Simulation summary

Task: estimate the LDA result for the BiAu₂BaSb(100) surface (P4/nmm) (9.9 Å thin film).
Answer: density of states N(E) averaged over approximately E_F ± 0.2 eV 0.464 states/eV per atom